Computed values

formula & symmetry & system & method & result \\
\hline
CsLa8AlTi3Ta8O40 & P-1 & - & DFT (r2SCAN) & total magnetic moment per atom 0.00 μB per atom \\
ScBe$_{3}$Zn$_{3}$Mg$_{2}$LiSe$_{10}$ & No. 6 & - & DFT (r2SCAN) & ρ$_{calc}$ 4.53 g/cm^3; energy above the lowest-energy combination of other phases 61 meV/atom; cohesive energy per atom 3.64 eV atom⁻¹ \\
zinc-blende CdSe (100) & No. 216 & - & DFT (r2SCAN) & surface energy γ 0.47 J m-2 \\
Ti$_{5}$Tl$_{2}$O$_{11}$ & No. 11 & - & r²SCAN+U & ρ$_{calc}$ 4.35 g/cm^3; energy above the lowest-energy combination of other phases 31 meV/atom \\
Ta3Nb2V2S2 & I4/mmm & - & DFT (r2SCAN) & E$_{form}$ -0.45 eV atom⁻¹ \\
C54 TiSi$_{2}$ (111) & - & slab: large & BEEF-vdW, on RPBE's structures & ΔE$_{ads}$ of H* (DFT, BEEF-vdW) -0.14 eV; ΔE$_{ads}$ of N* (DFT, BEEF-vdW) -0.93 eV; E$_{ads}$(H) − E$_{ads}$(N) (BEEF-vdW) 0.80 eV \\
Al$_{2}$Sr$_{7}$Se$_{9}$ & No. 149 & - & hybrid DFT (HSE06) & theoretical E$_{gap}$ 2.59 eV \\
CsAsF$_{6}$ & No. 166 & - & DFT (r2SCAN) & ρ$_{calc}$ 3.81 g/cm^3; energy above the lowest-energy combination of other phases -287 meV/atom; cohesive energy per atom 3.77 eV atom⁻¹ \\
Ti$_{35}$N$_{36}$ & No. 162 & - & DFT (r2SCAN) & K$_{0}$ 289 GPa \\
UBe$_{4}$N$_{4}$ & No. 125 & - & DFT (r2SCAN) & E$_{form}$ -1.20 eV atom⁻¹ \\
AlPd$_{4}$MgLi$_{4}$ & No. 65 & - & DFT (r2SCAN) & ρ$_{calc}$ 5.74 g/cm^3; energy above the lowest-energy combination of other phases 18 meV/atom; cohesive energy per atom 3.36 eV atom⁻¹; DOS at the Fermi level 0.25 per eV per atom \\
CdPb$_{2}$S$_{3}$ & No. 11 & - & r²SCAN+rVV10 & volume 24.1 Å³/atom \\
TbS$_{3}$H$_{3}$ & No. 176 & - & hybrid DFT (HSE06) & E$_{form}$ -0.93 eV atom⁻¹ \\
Cu$_{2}$CaO$_{2}$ (100) & No. 141 & - & DFT (r2SCAN) & surface energy γ 0.76 J m-2 \\
monoclinic BiLaOS$_{2}$ & - & - & DFT (r2SCAN) & shear modulus G 25 GPa; E-modulus 64 GPa \\
GdSI & No. 59 & - & vdW-DF-cx & E$_{form}$ -1.84 eV atom⁻¹ \\